Calculated properties

- SrMn3(PO4)3 (space group Imma), at 300 K: r²SCAN+U frequency at 50% cumulative lattice thermal conductivity for 100 nm grains 73 cm^-1, frequency at 90% cumulative lattice thermal conductivity for 100 nm grains 320 cm^-1
- Hf(AsO4)F (space group C2/m), at 300 K: r²SCAN frequency at 50% cumulative lattice thermal conductivity for 100 nm grains 73 cm^-1, frequency at 90% cumulative lattice thermal conductivity for 100 nm grains 243 cm^-1